First-principles data

Crystal & Symmetry & Method & Remark & Result & experiment \\
\hline
Hf$_{2}$SiN & P6$_{3}$/mmc, no. 194 & DFT-PBEsol & - & lowest optical-branch frequency at the BZ center (negative for an imaginary mode) 68.61 cm-1 & - \\
α-cadmium sulfate & Pmn2$_{1}$, no. 31 & DFT-PBEsol & without LO-TO splitting & ω$_{max}$(Γ) 1114 cm-1 & - \\
RhCoP & P4/nmm & SOGGA & - & mean density of states in a window of roughly ±0.2 eV centred on E$_{F}$ 0.777 states/eV per atom & - \\
tellurium dioxide & C2, no. 5 & HSE06+BSE & - & index of refraction at 589 nm (excitons included) 2.585 & TeO2 (phase not stated): refractive index = 2.26 (at 633 nm, circularly polarised light) \\